Task: estimate the HISS result for HfWS$_3$Se (R3m).
Answer: calculated band-gap energy 0.00 eV

Task: estimate the sX-LDA result for Ga$_2$TeS (R3m) (uniaxially strained by -1% along [1$\bar{1}$00]).
Answer: calculated band-gap energy 1.04 eV